Simulation summary

1. gallium(III) telluride in Cc: derived from HSE06, and from the study of doping limits (r2SCAN, against HSE06's band edges) width of the Fermi-level window between the doping limits 1.38 eV
2. chalcopyrite CuAlS2 in I-42d: derived from HSE06, and from the study of doping limits (r2SCAN+rVV10, against HSE06's band edges) width of the Fermi-level window between the doping limits 1.96 eV
3. Cu2CdSnTe4 in I-42m: derived from HSE06, and from the study of doping limits (r2SCAN+rVV10, against HSE06's band edges) width of the Fermi-level window between the doping limits 0.46 eV
4. Al₅Sb₃Te₃ in Cm: derived from HSE06, and from the study of doping limits (r2SCAN+rVV10, against HSE06's band edges) width of the Fermi-level window between the doping limits 0.60 eV
5. Ag₂HgSnTe₂Se₂ in P1: derived from HSE06, and from the study of doping limits (r2SCAN+rVV10, against HSE06's band edges) width of the Fermi-level window between the doping limits 0.33 eV
6. La3YSc4O12 in Pm: derived from HSE06, and from the study of doping limits (r2SCAN, against HSE06's band edges) width of the Fermi-level window between the doping limits 4.60 eV
7. MgB9N in R-3m: derived from HSE06, and from the study of doping limits (r2SCAN, against HSE06's band edges) width of the Fermi-level window between the doping limits 2.89 eV
8. CuZn₂InSe₄ in I4̄2m: derived from HSE06, and from the study of doping limits (r2SCAN, against HSE06's band edges) width of the Fermi-level window between the doping limits 0.96 eV
9. RbCu₂TaTe₄ in Ama2: derived from HSE06, and from the study of doping limits (r2SCAN+rVV10, against HSE06's band edges) width of the Fermi-level window between the doping limits 1.74 eV
10. ordered Sn₀.₅Ge₀.₅Te in Pm: derived from HSE06, and from the study of doping limits (r2SCAN+rVV10, against HSE06's band edges) width of the Fermi-level window between the doping limits 0.42 eV
11. BaYCuTe₃ in Cmcm: derived from HSE06, and from the study of doping limits (r2SCAN+rVV10, against HSE06's band edges) width of the Fermi-level window between the doping limits 1.19 eV
12. Cu₂CdGeTe₃S in Cm: derived from HSE06, and from the study of doping limits (r2SCAN+rVV10, against HSE06's band edges) width of the Fermi-level window between the doping limits 0.58 eV
13. Cu₂CdSiTeSe₃ in Cm: derived from HSE06, and from the study of doping limits (r2SCAN+rVV10, against HSE06's band edges) width of the Fermi-level window between the doping limits 0.71 eV
14. CuBS₂ in I4̄2d: derived from HSE06, and from the study of doping limits (r2SCAN, against HSE06's band edges) width of the Fermi-level window between the doping limits 2.00 eV
15. pyrochlore scandium disilicate in Fd3̄m: derived from HSE06, and from the study of doping limits (r2SCAN, against HSE06's band edges) width of the Fermi-level window between the doping limits 3.42 eV
16. NaSmTe₂ in R3̄m: derived from HSE06, and from the study of doping limits (r2SCAN+rVV10, against HSE06's band edges) width of the Fermi-level window between the doping limits 2.14 eV
17. Tm₂MgSe₄ in Fd3̄m: derived from HSE06, and from the study of doping limits (r2SCAN+rVV10, against HSE06's band edges) width of the Fermi-level window between the doping limits 2.60 eV
18. zircon-type scandium phosphate: derived from HSE06, and from the study of doping limits (r2SCAN, against HSE06's band edges) width of the Fermi-level window between the doping limits 4.83 eV
19. ordered Mg₀.₂₅Zn₀.₇₅S in P4̄3m: derived from HSE06, and from the study of doping limits (r2SCAN+rVV10, against HSE06's band edges) width of the Fermi-level window between the doping limits 3.51 eV
20. InGaSnO5 in P2/m: derived from HSE06, and from the study of doping limits (r2SCAN+rVV10, against HSE06's band edges) width of the Fermi-level window between the doping limits 1.15 eV
21. ordered Ga₀.₇₅Al₀.₂₅N in Cm: derived from HSE06, and from the study of doping limits (r2SCAN, against HSE06's band edges) width of the Fermi-level window between the doping limits 4.25 eV
22. Sc2TeSe2 in Immm: derived from HSE06, and from the study of doping limits (r2SCAN+rVV10, against HSE06's band edges) width of the Fermi-level window between the doping limits 1.59 eV
23. ordered Hg₀.₇₅Cd₀.₂₅Te in P4̄3m: derived from HSE06, and from the study of doping limits (r2SCAN, against HSE06's band edges) width of the Fermi-level window between the doping limits 1.24 eV
24. CuMgVO₄ in Cmcm: derived from HSE06, and from the study of doping limits (r2SCAN, against HSE06's band edges) width of the Fermi-level window between the doping limits 1.06 eV